DFT results

MoSe₂, ultrathin sheet, +2.4% uniaxial strain in its plane, at right angles to a shortest lattice vector by HSE06@PBE → ionization energy 5.45 eV
hexagonal AlCoTi₄N₂ in P-6m2, +1.5% uniaxial strain along [0001] by DFT-r2SCAN → average lateral strain -0.326 %
hexagonal Ni₂PBr in P-6m2 by SevenNet-0 (machine-learned potential) → formation energy from the elements -0.24 eV per atom
monoclinic CrCuO₂ in C2/m, -0.5% biaxial strain in the (001) plane by DFT-PBEsol (remark: doubtful) → hole effective mass m_h* harmonically averaged over directions 2.577 m0